Simulation summary

[r2SCAN+rVV10, from the Fermi surface] In11S16 (P-4m2): ⟨ħω_p⟩ = 2.02 eV
[r2SCAN, from the Fermi surface] rhombohedral titanium molybdenum carbide Ti3MoC4 (R-3m, No. 166): ⟨ħω_p⟩ = 4.00 eV
[r2SCAN, from the Fermi surface] trigonal intermetallic La3ZnGa2 (P-3m1, No. 164): ⟨ħω_p⟩ = 2.90 eV
[r2SCAN, from the Fermi surface] Sc2AsSe (P63/mmc): ⟨ħω_p⟩ = 3.59 eV